EuCdO2H2Cl2 (space group P3m1, #156), 151Eu Mössbauer effect by r2SCAN → δ(Eu) relative to EuF3 -11.0 mm/s, Mössbauer quadrupole coupling of europium 16.30 mm/s, Vzz(Eu) 13.0 ×10²¹ V/m², asymmetry parameter η of the Eu EFG tensor 0.00
V2AmEuO8 (space group I-4m2, #119), 151Eu Mössbauer effect by r2SCAN → δ(Eu) relative to EuF3 -1.7 mm/s
Sr2EuRuO6 (space group P21/c), 151Eu Mössbauer spectrum by r2SCAN → δ(Eu) relative to EuF3 2.5 mm/s
BiEuRb (space group P4/nmm, #129), 151Eu Mössbauer effect by r²SCAN+rVV10 → δ(Eu) relative to EuF3 -9.5 mm/s, Mössbauer quadrupole coupling of europium 5.39 mm/s, Vzz(Eu) 4.29 ×10²¹ V/m², asymmetry parameter η of the Eu EFG tensor 0.00
RuEu2H6 (space group Fm-3m, #225), 151Eu Mössbauer effect by r2SCAN → δ(Eu) relative to EuF3 -11.0 mm/s, Mössbauer quadrupole coupling of europium 0.00 mm/s
MnEuTlS3 (space group P21/m, #11), 151Eu Mössbauer effect by r2SCAN → δ(Eu) relative to EuF3 -7.9 mm/s, Mössbauer quadrupole coupling of europium -4.10 mm/s, Vzz(Eu) -3.26 ×10²¹ V/m², asymmetry parameter η of the Eu EFG tensor 0.67
AlAu2EuSi (space group P4/nmm, #129), 151Eu Mössbauer effect by r2SCAN → δ(Eu) relative to EuF3 -9.1 mm/s, Mössbauer quadrupole coupling of europium 7.03 mm/s, Vzz(Eu) 5.59 ×10²¹ V/m², asymmetry parameter η of the Eu EFG tensor 0.06
In2RhEu (space group Cmcm, #63), 151Eu Mössbauer effect by r2SCAN → δ(Eu) relative to EuF3 -7.6 mm/s, Mössbauer quadrupole coupling of europium 11.96 mm/s, Vzz(Eu) 9.51 ×10²¹ V/m², asymmetry parameter η of the Eu EFG tensor 0.78
Sn2Zn2Eu (space group P4/nmm, #129), 151Eu Mössbauer effect by r2SCAN → δ(Eu) relative to EuF3 -12.5 mm/s, Mössbauer quadrupole coupling of europium 4.66 mm/s, Vzz(Eu) 3.71 ×10²¹ V/m², asymmetry parameter η of the Eu EFG tensor 0.00
Mg3EuGe3 (space group Cmcm, #63), 151Eu Mössbauer effect by r2SCAN → δ(Eu) relative to EuF3 -11.1 mm/s, Mössbauer quadrupole coupling of europium -1.48 mm/s, Vzz(Eu) -1.17 ×10²¹ V/m², asymmetry parameter η of the Eu EFG tensor 0.66
EuLaNaH6 (space group P3, #143), 151Eu Mössbauer effect by r2SCAN → δ(Eu) relative to EuF3 -10.0 mm/s, Mössbauer quadrupole coupling of europium -2.53 mm/s, Vzz(Eu) -2.01 ×10²¹ V/m², asymmetry parameter η of the Eu EFG tensor 0.00
Eu2BiNbO6 (space group C2/m), 151Eu Mössbauer spectrum by r2SCAN → δ(Eu) relative to EuF3 -11.5 mm/s, Mössbauer quadrupole coupling of europium -16.65 mm/s, Vzz(Eu) -13.2 ×10²¹ V/m², asymmetry parameter η of the Eu EFG tensor 0.77
RuEuTeO6 (space group P-31c, #163), 151Eu Mössbauer effect by r2SCAN → δ(Eu) relative to EuF3 -6.1 mm/s
Zn2Eu3Sb3O14 (space group R-3m, #166), 151Eu Mössbauer effect by r2SCAN → δ(Eu) relative to EuF3 0.7 mm/s
MnNiEu2O6 double perovskite, 151Eu Mössbauer effect by r2SCAN → δ(Eu) relative to EuF3 -0.1 mm/s
EuRbSb (space group P4/nmm, #129), 151Eu Mössbauer effect by r²SCAN+rVV10 → δ(Eu) relative to EuF3 -9.3 mm/s, Mössbauer quadrupole coupling of europium 5.65 mm/s, Vzz(Eu) 4.50 ×10²¹ V/m², asymmetry parameter η of the Eu EFG tensor 0.00
delta-europium disilicate (space group Pnma, #62), 151Eu Mössbauer effect by r2SCAN → δ(Eu) relative to EuF3 1.5 mm/s
Na3Eu(CO3)3 (space group Ama2), 151Eu Mössbauer spectrum by r2SCAN → δ(Eu) relative to EuF3 -0.3 mm/s
EuCoOSe (space group P63mc), 151Eu Mössbauer spectrum by r2SCAN → δ(Eu) relative to EuF3 -8.4 mm/s